Calculated properties

formula & case & method & remark & infrared intensity (per cell, summed over both in-plane directions) [km/mol] \\
\hline
β-Si3N4(0001) with 6.0 NH2 and 6.0 NH per nm² & band of the bend of NH bonded to Hf and Si (one mode per cell) at the reacting site after the step N-H* + HfCp(NMe2)3 → N-Hf(C5H5)(NMe2)2* + HNMe2, 1.5 nm² cell & GGA-PBEsol & not checked against measurements; the product may have lower forms; rough, from few k-points & 90 \\
amorphous SiO2 surface with 4.1 OH groups per nm² & band of the bend of OH bonded to Si (mixed with the Si-O stretch of OH bonded to Si; motion of the slab's own bonds; one mode per cell) at the reacting site after the step O-H* + Si2Cl6 → O-Si(SiCl3)Cl2* + HCl (SiCl3 = trichlorosilyl), cell covering 1.5 square nanometres & GGA-PBEsol & not checked against measurements; one small patch, and a learned potential made the glass; the product may have lower forms; rough, from few k-points & 370 \\